Calculated properties

(001)-oriented TaGe surface (P2₁3), t_film = 10.2 Å by r2SCAN → theoretical band gap 0.00 eV
RhCo₃Pt, thin film exposing the (11-20) face, ~8 Å thick, outermost Rh replaced by Ir by HSE06 → theoretical band gap 0.00 eV
(11-20)-oriented CsCaSbCl₆ surface (P312), t_film = 3.5 Å by r2SCAN → theoretical band gap 2.82 eV
Ni₃C (trinickel carbide) (P6₃22), (11-20) facet, t_film = 4.5 Å by HSE06 → theoretical band gap 0.00 eV
Sc2V3O8 (C2/m) by r2SCAN+rVV10 → theoretical band gap 0.00 eV
Te (Pm-3m), (001) surface, 9.5 Å film by OFR2 → theoretical band gap 0.00 eV [experiment: bulk Te (P3121): band gap 0.33 eV (298 K)]
NbVC (C2/m), (010) surface, 4.5 Å film by HSE06 → theoretical band gap 0.00 eV
(001)-oriented RbZnI₃ surface (C2/m), t_film = 5.8 Å by EV93 → theoretical band gap 3.77 eV